Computed values

GaAlP<sub>2</sub> (P3m1), (11-20)-oriented surface, 7.8 Å thick film | HSE06@PBE | conduction band minimum below the vacuum level 3.51 eV
CsReN<sub>2</sub>F<sub>2</sub> (C2/c), (001)-oriented surface, 12.2 Å thick film | DFT-PBEsol | conduction band minimum below the vacuum level 3.52 eV
BiSbSeTe2 (R3m), sheet, 3 layers | PBEsol+D3(BJ) (remark: doubtful) | conduction band minimum below the vacuum level 4.59 eV
Sc<sub>2</sub>AlN<sub>3</sub> (P-3m1), (10-10)-oriented surface, 13.4 Å thick film | DFT-PBEsol | conduction band minimum below the vacuum level 3.13 eV
Pt<sub>3</sub>S<sub>2</sub>Se<sub>4</sub>, free-standing 2D crystal | rev-vdW-DF2 | conduction band minimum below the vacuum level 4.36 eV
MgS, thin film exposing the (001) face, thickness ~10 Å, Cd replacing the outermost Mg atoms | DFT-PBEsol | conduction band minimum below the vacuum level 4.56 eV
A-type La<sub>2</sub>O<sub>3</sub>, (0001)-oriented surface, 18.1 Å thick film | DFT (LDA) | conduction band minimum below the vacuum level 1.93 eV; vs experiment: La2O3 (P-3m1): electron affinity = 1.9 eV
Bi2Te3 (R-3m), sheet, 1 layer | DFT (LDA) | conduction band minimum below the vacuum level 4.38 eV; vs experiment: Bi2Te3 (R-3m): electron affinity = 5.2 eV
Ti<sub>4</sub>S<sub>4</sub>TeSe<sub>3</sub>, free-standing 2D crystal | DFT-PBEsol (remark: doubtful) | conduction band minimum below the vacuum level 5.54 eV
Hg<sub>3</sub>AsSe<sub>3</sub>SI (P6<sub>3</sub>mc), free-standing 2D crystal, 1-layer-thick film | HSE06@PBE (remark: doubtful) | conduction band minimum below the vacuum level 3.57 eV
TiSnS<sub>4</sub> (Imma), (110)-oriented surface, 10.2 Å thick film | DFT-PBEsol | conduction band minimum below the vacuum level 5.48 eV
ThSiO<sub>4</sub> (I4<sub>1</sub>/amd), (110)-oriented surface, 7.6 Å thick film | DFT-HSE06 | conduction band minimum below the vacuum level 2.38 eV
monoclinic ZrO<sub>2</sub>, (001)-oriented surface, 5.2 Å thick film | HSE06@PBE | conduction band minimum below the vacuum level 2.43 eV; vs experiment: ZrO2 (phase not stated): electron affinity = 2.5 eV
Al<sub>2</sub>PAs (R3m), (11-20)-oriented surface, 6.0 Å thick film | DFT (LDA) | conduction band minimum below the vacuum level 5.31 eV
CdHgSSe (R3m), (11-20)-oriented surface, 6.5 Å thick film | DFT-PBE | conduction band minimum below the vacuum level 4.52 eV
Sc<sub>2</sub>Te<sub>3</sub>, free-standing 2D crystal | DFT-PBEsol | conduction band minimum below the vacuum level 4.83 eV
Zr<sub>2</sub>Se<sub>3</sub>S (Cm), free-standing 2D crystal, 1-layer-thick film | DFT (LDA) | conduction band minimum below the vacuum level 5.46 eV
Li<sub>2</sub>TaNbO<sub>6</sub> (Amm2), (010)-oriented surface, 9.8 Å thick film | HSE06@PBE | conduction band minimum below the vacuum level 3.67 eV
In2AlAs2Sb (Imm2), (010) surface, 8.6 Å film | MS2 | conduction band minimum below the vacuum level 3.96 eV
BiSb<sub>3</sub>Se<sub>2</sub>Te<sub>4</sub> (Cm), free-standing 2D crystal, 2-layer | PBE+D3(BJ) | conduction band minimum below the vacuum level 4.45 eV
r-BN, free-standing 2D crystal, 5-layer | rev-vdW-DF2 (remark: doubtful) | conduction band minimum below the vacuum level 1.62 eV; vs experiment: BN (cubic, F-43m): electron affinity = -0.3 eV
monoclinic HfO2 (P21/c), (001) surface, 7.9 Å film | DFT-HSE06 (remark: doubtful: a label or description may not fit the structure that was computed) | conduction band minimum below the vacuum level 2.43 eV; vs experiment: HfO2 (phase not stated): electron affinity = 2.7 eV
HfPtS<sub>2</sub>Se<sub>2</sub> (Pm), free-standing 2D crystal, 2-layer | DFT (LDA) (remark: doubtful) | conduction band minimum below the vacuum level 5.04 eV
PbI2, sheet | DFT-PBEsol | conduction band minimum below the vacuum level 3.87 eV